DFT results

compound  symmetry  system  method  result
CrO6ScSr3  No. 167  -  r2SCAN+U  volume 13.5 Å³ per atom
tetragonal O3PbTi  No. 99  neutral vacancy on the Pb sublattice, Pb-rich regime  DFT (r2SCAN)  defect formation energy 4.23 eV